HSE06 run on Zr6RhSn [Pm-3, no. 200], substitutional platinum impurity at the rhodium site, 1 in every 4 substituted finished: near-Fermi-level density of states (DOS, window half-width ≈ 0.4 eV) = 0.841 states/eV per atom
HSEsol run on BaCuBiSe3(010) surface [P21/m, no. 11], 8.3 Å thick layer finished: ionization potential (IP) = 4.95 eV
WC run on Cm3CdO4 [Pm-3m, no. 221] (remark: not the ground state) finished: largest local magnetic moment (spin contribution) = 6.444 Bohr magnetons
mBEEF run on CsRbOsO4(100) surface [I-4, no. 82], 13.2 Å thick layer finished: EA = 3.15 eV
LDA run on CrGaAl2 [I4/mmm, no. 139], neutral aluminum on the gallium site, 32-site supercell finished: near-Fermi-level density of states (DOS, window half-width ≈ 0.4 eV) = 0.383 states/eV per atom, total magnetic moment per cell = 0.062 Bohr magnetons, largest local magnetic moment (spin contribution) = 2.235 Bohr magnetons
r2SCAN run on HgGaSbTe [R3m, no. 160], substitutional selenium impurity at the tellurium site, 12.5% Se substitution finished: computed energy of the lowest unoccupied state relative to the highest occupied state = 0.000 eV
HSE06 run on Mg2RhNiSb2 [Ibam], (010) surface, 12.4 Å film finished: near-Fermi-level density of states (DOS, window half-width ≈ 0.2 eV) = 0.401 states/eV per atom
HISS run on Ta2Zn3Al3 [Pmmm, no. 47] finished: near-Fermi-level density of states (DOS, window half-width ≈ 0.4 eV) = 0.229 states/eV per atom
HSE06 run on CsVSe3 [C2221, no. 20], neutral selenium vacancy (next to 2 V), 40-atom supercell, referenced to the pure elements (remark: doubtful: it includes the strain energy of another functional's geometry) finished: formation energy = -0.78 eV
PBEsol run on TiTaAl [P63/mmc, no. 194] finished: near-Fermi-level density of states (DOS, window half-width ≈ 0.2 eV) = 0.409 states/eV per atom, arithmetic mean of the Voigt and Reuss shear moduli = 90.62 GPa, VRH Young's modulus = 227.9 GPa, elastic stiffness constant C11 = 289.6 GPa, elastic stiffness constant C12 = 106.6 GPa, elastic stiffness constant C13 = 69.07 GPa
PET-OMAD-S (machine-learned potential) run on TaSn2S4Se2, Te substituting for S (next to 3 Sn) in a sheet, 1 in 12 finished: energy of substitution = 0.60 eV
r2SCAN run on o-hafnium(IV) oxide [Pca21, no. 29], substitutional lead impurity at the hafnium site, 25% Pb substitution finished: computed width of the largest electronic gap close to EF = 2.350 eV, computed energy of the lowest unoccupied state relative to the highest occupied state = 2.350 eV; vs measured: undoped HfO2 (phase not stated): band gap 5.65 eV (indirect)
AM05 run on In3GaS4Te2 [Cm], neutral S interstitial, 30-atom cell, from the pure elements (remark: doubtful: it includes the strain energy of another functional's geometry) finished: formation energy = -0.09 eV
SevenNet-l3i5 (machine-learned potential) run on Ru2Sn3Pb [Fmm2, no. 42] finished: transverse sound velocity vt of the polycrystalline aggregate = 1.464 km s⁻¹, Debye temperature ΘD from the average sound velocity = 179.0 K
r2SCAN run on RuNi3Al4 [Cmmm, no. 65], substitutional iridium impurity at the ruthenium site, 1 in every 4 substituted finished: near-Fermi-level density of states (DOS, window half-width ≈ 0.4 eV) = 0.438 states/eV per atom
HSE06 run on Hf2Zr2C3(001) surface [P-1, no. 2], 11.2 Å thick layer (remark: doubtful: it includes the strain energy of another functional's geometry) finished: surface energy = 2.22 J/m^2
TPSS run on WC-type tantalum(III) nitride, substitutional niobium impurity at the tantalum site, 5.56% Nb substitution finished: near-Fermi-level density of states (DOS, window half-width ≈ 0.4 eV) = 0.052 states/eV per atom
rSCAN run on FrAsH [C2/m, no. 12], neutral fluorine interstitial defect, 36-atom supercell, referenced to the pure elements (remark: doubtful: it includes the strain energy of another functional's geometry) finished: formation energy = -3.94 eV
BEEF-vdW run on Y3PSbAs [C2/m, no. 12] (remark: doubtful: it includes the strain energy of another functional's geometry) finished: ΔH_mix relative to Y3PSb2 (P-3m1) and Y3PAs2 (P-3m1) = 22.61 meV atom⁻¹
SCAN+rVV10 run on ordered Sc0.5In0.5N [C2/c, no. 15], substitutional silicon impurity at the nitrogen site (next to 3 In and 3 Sc), 1 in every 16 substituted (remark: doubtful) finished: total magnetic moment per cell = 0.312 Bohr magnetons, largest local magnetic moment (spin contribution) = 0.060 Bohr magnetons
r2SCAN run on RbH2OF(010) surface [Pnma, no. 62], 8.3 Å thick layer (remark: doubtful: it includes the strain energy of another functional's geometry) finished: surface energy = 0.29 J/m^2
PBEsol run on RbAg3Se2(110) surface [C2/m, no. 12], 8.3 Å thick layer finished: surface energy = 0.34 J/m^2
vdW-DF3-opt2 run on Li8SrCaBi4 [P2/m] (remark: doubtful: it includes the strain energy of another functional's geometry) finished: E_f = -0.70 eV atom⁻¹
HSE06 run on CoAg2Cu [R3m, no. 160] finished: magnetic moment = 0.49 μB/atom